With r2SCAN, we obtain for the TiNbVSn(110) surface [F-43m, cubic] (9.1 Å film) (remark: doubtful) a specific surface energy of 1.8 J/m².

Calculations on V(S) (q = 0) (site 2 of 3) in Cd6S5Se [C2, monoclinic] (36-atom cell, from the pure elements) with HSE06 (remark: doubtful: it includes the strain energy of another functional's geometry) yield an E_f of 3.0 eV.

With HISS, we obtain for the RuIr(001) surface [Pmma, orthorhombic] (4.7 Å film) (remark: doubtful: it includes the strain energy of another functional's geometry) a specific surface energy of 3.1 J/m².

Calculations on the TiCoSi4(11-20) surface [R-3m, rhombohedral] (7.2 Å film) with HSE06 yield a vacuum work function of 4.7 eV.